Task: estimate the evGW0@r²SCAN result for Ba2SrTe3 [P-3m1].
Answer: computed band-gap energy 3.1 eV

Q: What does r²SCAN0 give for elpasolite Cs2KScCl6 [Fm-3m]?
A: The computed band-gap energy is 6.8 eV.

Task: estimate the DFT-HSE06 result for Au5 F8 La1 [I-4m2] (lattice fixed to that of LaAg5F8).
Answer: computed band-gap energy 1.8 eV

Task: estimate the r²SCAN+D4 result for silicon dioxide (SiO2) [P2_1/c].
Answer: computed band-gap energy 6.3 eV
In the lab, SiO2 (quartz, P3121) shows a band gap of 9.0 eV (approximate).

Q: What does HSE06@PBE give for hexagonal Na3P [P63/mmc]?
A: The computed band-gap energy is 1.1 eV.

Q: What does r²SCAN+SOC give for Bi3 Ga7 P3 Sb1 [R3m]?
A: The computed band-gap energy is 0.0 eV.

Task: estimate the DFT-HSE06 result for Ba1 Ga4 Sr1 [P6/mmm].
Answer: computed band-gap energy 0.0 eV

Task: estimate the HLE16 result for Bi1 Hg1 K1 Sr1 [F-43m].
Answer: computed band-gap energy 1.3 eV

Task: estimate the mTASK result for Br2 Cs1 K1 [Fm-3m].
Answer: computed band-gap energy 8.5 eV

Q: What does AM05 give for rhombohedral perovskite potassium niobium oxide (ε_biax = -1% in the (11-20) plane)?
A: The computed band-gap energy is 2.0 eV.

Task: estimate the HSE12s result for Mo3 N4 Ta1 [P-3m1].
Answer: computed band-gap energy 0.0 eV

Q: What does DFT-HSE06 give for Cd5 Mg1 Se6 [P3m1]?
A: The computed band-gap energy is 1.7 eV.

Q: What does r²SCANh give for K1 Rh1 S2 [R-3m]?
A: The computed band-gap energy is 2.0 eV.

Q: What does HSE06+D3 give for 2H-chromium disulfide (shear strain of +3.6% between the [11-20] and [0001] directions)?
A: The computed band-gap energy is 1.3 eV.

Q: What does HISS give for As1 Ba1 Ge1 Rh2 [Fmm2]?
A: The computed band-gap energy is 0.0 eV.

Q: What does HSE06+D3(BJ) give for ZrMoS4 [Pm] (+1.5% biaxial strain in the (001) plane)?
A: The computed band-gap energy is 0.0 eV.